DFT results

According to ωB97X-D3(BJ), gaseous RuCl(CO)4 (name: tetracarbonylchlororuthenium) has a largest C-Ru-Cl angle of 164 degrees.

According to ωB97X-D3(BJ), gaseous RuCl2(CO)3⁺ (doublet, cation of: tricarbonyldichlororuthenium) has a largest C-Ru-Cl angle of 97 degrees and a Cl-Ru-Cl angle of 166 degrees.